{"formula": "GaSb-I", "xc": "DFT-r2SCAN", "Frohlich binding (hole) [meV]": 1, "Frohlich binding (electron) [meV]": 0.5}